First-principles data

r2SCAN+rVV10 gives PdS2O6F2 (P-3) a monolayer total magnetic moment of 2 μB per formula unit, a monolayer thickness between outermost atomic centers of 6.42 Å, a relaxation strain of the exfoliated layer of -0.3 %, a bulk interlayer spacing of 6.91 Å and a shortest distance between atoms in adjacent layers of 2.92 Å.